[PBEsol+D3(BJ)] tetragonal SrGaAlS4 (P4/nbm, no. 125), (100) surface, film thickness 11.0 Å: IP = 6.4 eV
[DFT (PBEsol)] rhombohedral RbKPb2I6 (R3, no. 146), K_i (q = 0), supercell size: 30 atoms (remark: doubtful): total magnetization of the cell = 0.327 μ_B, largest atomic spin magnetic moment = 0.040 μ_B
[hybrid DFT (HSE06)] BeTlBr3 (C2/m), (001) surface, 21.7 Å film: IP = 7.3 eV
[BLYP] monoclinic LiAuS2 (C2/m, no. 12), (100) surface, film thickness 6.7 Å: IP = 5.8 eV